DFT results

When Se substituting for S (site 1 of 4) in WMo3S8 in P-6m2 (1 in 24) is calculated with rVV10, the lattice constant a is 3.220 Å, the lattice constant c is 24.96 Å, the mean distance from the doped site to its 3 nearest neighbours is 2.569 Å and the change in volume per atom is 0.673 %.
When TaV2W3 in Cmmm is calculated with PET-OMat-S (machine-learned potential), the volume is 16 Å³ per atom.
We ran PBE on Hf2N2S in P-3m1 and found that its lattice constant a is 3.588 Å and its lattice constant c is 6.426 Å.
When the (11-20) face of BP in #166 (t_film = 8.1 Å) is calculated with r2SCAN+D3(BJ)-ATM, the electron affinity is 5.0 eV.